Q: What does r²SCAN give for LiBa4Y2Cu5O14 (Fmm2, No. 42)?
A: The mean Bader atomic volume of lithium is 3.0 Å^3, the mean Bader atomic volume of barium is 21.8 Å^3, the mean Bader atomic volume of yttrium is 11.9 Å^3, the mean Bader atomic volume of copper is 10.5 Å^3 and the mean Bader atomic volume of oxygen is 12.6 Å^3.

Q: What does r²SCAN give for MnTa6C3S6 (C2/m, No. 12)?
A: The mean Bader atomic volume of manganese is 11.1 Å^3, the mean Bader atomic volume of tantalum is 11.6 Å^3, the mean Bader atomic volume of carbon is 11.8 Å^3 and the mean Bader atomic volume of sulfur is 22.6 Å^3.

Task: estimate the r²SCAN+U result for MnVSbO6 (Pbcn, No. 60).
Answer: mean Bader atomic volume of manganese 9.5 Å^3, mean Bader atomic volume of vanadium 6.6 Å^3, mean Bader atomic volume of antimony 8.9 Å^3 and mean Bader atomic volume of oxygen 12.4 Å^3

Q: What does r²SCAN give for β-cadmium oxalate?
A: The mean Bader atomic volume of cadmium is 15.3 Å^3, the mean Bader atomic volume of carbon is 4.1 Å^3 and the mean Bader atomic volume of oxygen is 14.8 Å^3.

Q: What does r²SCAN+rVV10 give for Na2LaInCl6 (R3, No. 146)?
A: The mean Bader atomic volume of sodium is 9.1 Å^3, the mean Bader atomic volume of lanthanum is 21.6 Å^3, the mean Bader atomic volume of indium is 32.0 Å^3 and the mean Bader atomic volume of chlorine is 35.1 Å^3.

Q: What does r²SCAN give for SrCdAsH (P63mc, No. 186)?
A: The mean Bader atomic volume of strontium is 20.0 Å^3, the mean Bader atomic volume of cadmium is 23.3 Å^3, the mean Bader atomic volume of arsenic is 34.4 Å^3 and the mean Bader atomic volume of hydrogen is 11.1 Å^3.

Q: What does r²SCAN+rVV10 give for C15H11Br2N3Zn (C2/c, No. 15)?
A: The mean Bader atomic volume of zinc is 11.5 Å^3, the mean Bader atomic volume of carbon is 10.0 Å^3, the mean Bader atomic volume of nitrogen is 13.1 Å^3, the mean Bader atomic volume of hydrogen is 6.1 Å^3 and the mean Bader atomic volume of bromine is 41.6 Å^3.

Q: What does r²SCAN give for Ce4PaS10 (I4/m)?
A: The mean Bader atomic volume of cerium is 18.4 Å^3, the mean Bader atomic volume of protactinium is 18.5 Å^3 and the mean Bader atomic volume of sulfur is 26.1 Å^3.

Task: estimate the r²SCAN result for Pd2Hg5 (P4/mbm, No. 127).
Answer: mean Bader atomic volume of palladium 17.3 Å^3 and mean Bader atomic volume of mercury 21.5 Å^3

Q: What does r²SCAN give for Ba4Pd3In (Pmm2, No. 25)?
A: The mean Bader atomic volume of barium is 31.4 Å^3, the mean Bader atomic volume of palladium is 34.6 Å^3 and the mean Bader atomic volume of indium is 38.2 Å^3.

Task: estimate the r²SCAN+rVV10 result for K5AgI6 (C2/m, No. 12).
Answer: mean Bader atomic volume of potassium 22.5 Å^3, mean Bader atomic volume of silver 23.1 Å^3 and mean Bader atomic volume of iodine 57.1 Å^3

Q: What does r²SCAN give for MgV2Ir3 (P4/mmm, No. 123)?
A: The mean Bader atomic volume of magnesium is 5.1 Å^3, the mean Bader atomic volume of vanadium is 8.8 Å^3 and the mean Bader atomic volume of iridium is 20.9 Å^3.

Task: estimate the r²SCAN result for Mg3Ir8B6 (Fmmm, No. 69).
Answer: mean Bader atomic volume of magnesium 6.1 Å^3, mean Bader atomic volume of iridium 19.6 Å^3 and mean Bader atomic volume of boron 7.4 Å^3

Q: What does r²SCAN give for Y4GeS3 (I4/mmm)?
A: The mean Bader atomic volume of yttrium is 15.5 Å^3, the mean Bader atomic volume of germanium is 32.9 Å^3 and the mean Bader atomic volume of sulfur is 27.8 Å^3.

Task: estimate the r²SCAN result for Ti2Si3 (Fmmm).
Answer: mean Bader atomic volume of titanium 10.3 Å^3 and mean Bader atomic volume of silicon 17.5 Å^3

Task: estimate the r²SCAN result for SrIrPt (Imma).
Answer: mean Bader atomic volume of strontium 16.1 Å^3, mean Bader atomic volume of iridium 21.0 Å^3 and mean Bader atomic volume of platinum 21.0 Å^3

Q: What does r²SCAN+rVV10 give for BaSrMnS3 (Pnma)?
A: The mean Bader atomic volume of barium is 25.5 Å^3, the mean Bader atomic volume of strontium is 19.4 Å^3, the mean Bader atomic volume of manganese is 13.3 Å^3 and the mean Bader atomic volume of sulfur is 31.1 Å^3.

Task: estimate the r²SCAN result for Pr2Pd3Ge5 (Ibam, No. 72).
Answer: mean Bader atomic volume of praseodymium 20.6 Å^3, mean Bader atomic volume of palladium 19.7 Å^3 and mean Bader atomic volume of germanium 18.4 Å^3

Task: estimate the r²SCAN+U result for TlNpSnBr6 (P-31c, No. 163).
Answer: mean Bader atomic volume of thallium 35.0 Å^3, mean Bader atomic volume of neptunium 22.4 Å^3, mean Bader atomic volume of tin 23.8 Å^3 and mean Bader atomic volume of bromine 43.1 Å^3

Task: estimate the r²SCAN result for SrZnPoO5 (C2/c, No. 15).
Answer: mean Bader atomic volume of strontium 17.5 Å^3, mean Bader atomic volume of zinc 11.2 Å^3, mean Bader atomic volume of polonium 11.8 Å^3 and mean Bader atomic volume of oxygen 15.4 Å^3

Q: What does r²SCAN+U give for BaScPuO6 (P-31c, No. 163)?
A: The mean Bader atomic volume of barium is 26.2 Å^3, the mean Bader atomic volume of scandium is 8.6 Å^3, the mean Bader atomic volume of plutonium is 13.2 Å^3 and the mean Bader atomic volume of oxygen is 16.9 Å^3.

Task: estimate the r²SCAN result for TiAl5 (P6322, No. 182).
Answer: mean Bader atomic volume of titanium 12.3 Å^3 and mean Bader atomic volume of aluminum 16.7 Å^3

Q: What does r²SCAN give for HoNi4Au (F-43m, No. 216)?
A: The mean Bader atomic volume of holmium is 13.6 Å^3, the mean Bader atomic volume of nickel is 12.2 Å^3 and the mean Bader atomic volume of gold is 19.6 Å^3.

Q: What does r²SCAN give for RhRuF6 (P312, No. 149)?
A: The mean Bader atomic volume of rhodium is 12.0 Å^3, the mean Bader atomic volume of ruthenium is 11.7 Å^3 and the mean Bader atomic volume of fluorine is 11.5 Å^3.

Q: What does r²SCAN give for MnTi3Se6 (R-3)?
A: The mean Bader atomic volume of manganese is 11.8 Å^3, the mean Bader atomic volume of titanium is 10.0 Å^3 and the mean Bader atomic volume of selenium is 28.3 Å^3.

Task: estimate the r²SCAN+rVV10 result for TlTmTe2 (R-3m, No. 166).
Answer: mean Bader atomic volume of thallium 31.7 Å^3, mean Bader atomic volume of thulium 16.6 Å^3 and mean Bader atomic volume of tellurium 42.3 Å^3

Q: What does r²SCAN give for Mg2HF3 (Amm2)?
A: The mean Bader atomic volume of magnesium is 4.8 Å^3, the mean Bader atomic volume of hydrogen is 11.9 Å^3 and the mean Bader atomic volume of fluorine is 14.2 Å^3.

Q: What does r²SCAN+rVV10 give for C5H5BrClN (Pca21, No. 29)?
A: The mean Bader atomic volume of carbon is 10.3 Å^3, the mean Bader atomic volume of hydrogen is 5.1 Å^3, the mean Bader atomic volume of nitrogen is 12.8 Å^3, the mean Bader atomic volume of bromine is 33.2 Å^3 and the mean Bader atomic volume of chlorine is 35.9 Å^3.

Task: estimate the r²SCAN result for MgHf3N4 (Pm-3m).
Answer: mean Bader atomic volume of magnesium 4.6 Å^3, mean Bader atomic volume of hafnium 10.8 Å^3 and mean Bader atomic volume of nitrogen 13.3 Å^3

Q: What does r²SCAN give for Na2RuCl6 (P21/c)?
A: The mean Bader atomic volume of sodium is 9.7 Å^3, the mean Bader atomic volume of ruthenium is 12.5 Å^3 and the mean Bader atomic volume of chlorine is 29.9 Å^3.

Task: estimate the r²SCAN result for HfGa (I41/amd).
Answer: mean Bader atomic volume of hafnium 16.1 Å^3 and mean Bader atomic volume of gallium 20.7 Å^3

Q: What does r²SCAN give for Ca2HfH8 (Imm2, No. 44)?
A: The mean Bader atomic volume of calcium is 12.6 Å^3, the mean Bader atomic volume of hafnium is 12.5 Å^3 and the mean Bader atomic volume of hydrogen is 8.3 Å^3.